First-principles data

compound  space group  system  method  remark  result
wurtzite GaN  -  Li_Ga–F_i center, charge -2, spin 1/2, about Cs symmetry, nucleus: N with 3 Ga at 1.88 to 1.93 Å, with the most spin  hybrid DFT (HSE06)  -  isotropic part of the nitrogen-14 hyperfine tensor 35.1 MHz; dipolar hyperfine coupling T of ¹⁴N (A∥ = A_iso + 2T) 39.0 MHz; quadrupolar coupling constant C_Q for nitrogen-14 3.84 MHz; EFG asymmetry parameter η 0.04; local spin population from Voronoi analysis 0.804 electrons; integrated s spin density inside the atomic PAW sphere 0.023 electrons
wurtzite AlN  P6_3mc, No. 186  Ga_Al–Li_Al center, charge -1, spin 1/2, about Cs symmetry, nucleus: N with 3 Al at 1.88 to 1.89 Å and 1 Ga at 1.97 Å, 2.97 Å from the atom with the most spin  hybrid DFT (HSE06)  -  isotropic part of the nitrogen-14 hyperfine tensor 3.46 MHz; dipolar hyperfine coupling T of ¹⁴N (A∥ = A_iso + 2T) 2.48 MHz; quadrupolar coupling constant C_Q for nitrogen-14 1.10 MHz; EFG asymmetry parameter η 0.03; local spin population from Voronoi analysis 0.043 electrons; integrated s spin density inside the atomic PAW sphere 0.002 electrons
h-BN  -  C_N–V_B center, at the measured lattice, charge -1, spin 1/2, about C1 symmetry, nucleus: N with 2 B at 1.47 to 1.59 Å and 1 C at 1.59 Å, 1.59 Å from the atom with the most spin  r²SCAN on HSE06 geometries  a lower, rearranged state exists; in a test radical the isotropic part was over 25% off the all-electron value  isotropic part of the nitrogen-14 hyperfine tensor 1.75 MHz; dipolar hyperfine coupling T of ¹⁴N (A∥ = A_iso + 2T) 3.39 MHz